Calculated properties

monoclinic Sc3FeSi3 (space group C2/m), (20-1)-oriented surface, Sc-terminated, with Sc2Si beneath by DFT-r2SCAN => surface formation energy 1.25 J/m2